| Crystal | Symmetry | System | Theory | Remark | Result |
|---|---|---|---|---|---|
| AgS2TaO7 | Cmcm | +1.6% biaxial strain in the (100) plane, other dimensions held | SCAN+rVV10 | - | calculated bandgap 2.58 eV |
| MnSe | P6$_{3}$/mmc | on the lattice of MnTe | PBEsol | - | average nearest-neighbour interatomic distance 2.766 angstrom; mean distance d$_{avg}$ of the 6 nearest atoms from the Se site 2.766 angstrom |
| KTe$_{3}$ | C2/m | - | HSE06 | doubtful: it includes the strain energy of another functional's geometry | formation energy per atom -0.44 eV/atom |
| IrB$_{2}$ | Pmmn | at 15 GPa | optB88-vdW | - | DOS near E$_{F}$ (about ±0.2 eV) 0.262 states/eV per atom |
| PdPbBr$_{6}$ | R-3m | - | rev-vdW-DF2 | - | formation energy per atom -0.69 eV/atom |
| Ru$_{2}$Rh$_{4}$Ni$_{5}$ | P-1 | - | r2SCAN | doubtful: it includes the strain energy of another functional's geometry | formation energy per atom 0.09 eV/atom |
| AuAlGeSe$_{4}$ | I-4 | - | HSEsol | - | volume per atom 23.9 Å³ per atom |
| YAgCuSn | F-43m | on the lattice of YAgCuPb | rSCAN | doubtful | Fermi-surface average of v$_{F}$ 8.568 10⁵ m/s |
| TiCrAs | P-62m | - | LDA | doubtful: it includes the strain energy of another functional's geometry | formation energy per atom -0.66 eV/atom |
| ScTiPbN | P-6m2 | - | TM | - | DOS near E$_{F}$ (about ±0.4 eV) 0.559 states/eV per atom |
| ordered Sn$_{0.5}$Ge$_{0.5}$ | P6$_{3}$mc | - | TPSS | - | calculated bandgap 0.00 eV |
| Ru3RhNiAl5 | P4mm | - | PBEsol | - | bulk modulus B 207 GPa |
| Ta$_{2}$NiSi$_{2}$ | P4/mbm | - | revTPSS | - | DOS near E$_{F}$ (about ±0.2 eV) 0.554 states/eV per atom |
| Pt3Ir2CuAl6 | Cmmm | - | PBEsol | - | volume per atom 13.7 Å³ per atom |
| Pb$_{7}$SSe$_{5}$Te | R3m | +3% uniaxial strain along [0001], other dimensions held | r2SCAN | - | strain energy E$_{s}$ 5.978 meV/atom; applied uniaxial stress (σ > 0 for tension) 2.159 GPa |
| FeIr$_{2}$Zn | R-3m | spins up-up-down-down | LDA | - | calculated bandgap 0.00 eV |
| Ca3Fe2O4Cl2 | I4/mmm | on the lattice of Sr3Fe2O4Cl2 | r2SCAN | - | magnetic moment per atom 0.69 μ_B/atom |
| Li$_{8}$Cu | I4/mmm | +1% biaxial strain in the (100) plane | r2SCAN | - | DOS near E$_{F}$ (about ±0.2 eV) 0.434 states/eV per atom |
| CoTe | I4/m | - | r2SCAN+SOC | - | DOS near E$_{F}$ (about ±0.2 eV) 0.734 states/eV per atom |
| C$_{28}$H$_{15}$N$_{5}$ | P-1 | - | rVV10 | - | unit-cell parameter b 8.263 angstrom; lattice parameter c 18.10 angstrom; ρ 1.428 g/cm^3; average nearest-neighbour interatomic distance 1.172 angstrom; minimum first-shell coordination distance d$_{min}$ of N 1.019 angstrom; maximum first-shell bond length around nitrogen 1.170 angstrom |
| SrPdAs | P-6m2 | on the lattice of BaPdAs | LAK | - | calculated bandgap 0.00 eV |
| Ni$_{12}$AlSi$_{3}$ | P4/mmm | +4.5% uniaxial strain along [001], other dimensions held | HSE06 | - | DOS near E$_{F}$ (about ±0.4 eV) 0.530 states/eV per atom; strain energy E$_{s}$ 17.95 meV/atom; applied uniaxial stress (σ > 0 for tension) 12.02 GPa |
| Cs$_{2}$NaCoC$_{6}$N$_{6}$ | Fm-3m | - | PET-OMat-S (machine-learned potential) | - | formation energy per atom -0.26 eV/atom |
| TiTa$_{2}$SnC$_{4}$ | R3m | - | r2SCAN | - | calculated bandgap 0.00 eV |
| LaCu$_{2}$Ga$_{2}$ | P4/nmm | on the lattice of LaIr2Ga2 | PBEsol | - | bulk modulus B 80 GPa |
| V2Os | P-3m1 | - | SevenNet-l3i5 (machine-learned potential) | without LO-TO splitting | top zone-centre optical mode 225 cm^-1 |
| Nb3Ta5 | P4/mmm | - | r2SCAN | doubtful | optical reflectivity at a wavelength of 589 nm 42.81 % |
| Cr$_{4}$AgZnTe$_{8}$ | F-43m | - | r2SCAN+rVV10 | - | formation energy per atom -0.42 eV/atom |
| Al2Se3S2 | Cm | +1% uniaxial strain along [010] | MGGAC | doubtful | m$_{h}$* (harmonic average over directions) 1.413 m₀ |
| LiIrSi$_{2}$O$_{6}$ | R3 | - | MACE-MPA-0 (machine-learned potential) | - | softest optical mode frequency at q = 0 (negative if unstable) 206.6 cm^-1 |
| In$_{3}$GaBSb$_{5}$ | R3m | -3% uniaxial strain along [0001], other dimensions held | PBEsol | - | calculated bandgap 0.00 eV |
| TaW6Mo | P4/mmm | - | SevenNet-0 (machine-learned potential) | - | Voigt–Reuss–Hill shear modulus 17.50 GPa; Hill Young's modulus E$_{H}$ 51.49 GPa; elastic stiffness constant C$_{11}$ 337.2 GPa; elastic stiffness constant C$_{12}$ 283.8 GPa; elastic stiffness constant C$_{13}$ 264.8 GPa; elastic stiffness constant C$_{33}$ 358.5 GPa |